Calculated properties

With r2SCAN, we obtain for Sn migration by the interstitial mechanism in 4H-SiC (P63mc) (path: the lowest for long-range travel within one plane, charge +2) (remark: a rival form or path lies close; not checked against measurements) a migration barrier at a hydrostatic volumetric strain of -1.5% of 3.690 eV, a migration barrier at a hydrostatic volumetric strain of +1.5% of 3.592 eV, a hopping barrier for (001) biaxial strain of -2% of 3.974 eV, a hopping barrier for (001) biaxial strain of +2% of 3.229 eV, a minimum hopping barrier among orientations at ε = -1% under uniaxial stress σ ∥ [100] of 3.619 eV and a minimum hopping barrier among orientations at ε = +1% under uniaxial stress σ ∥ [100] of 3.502 eV.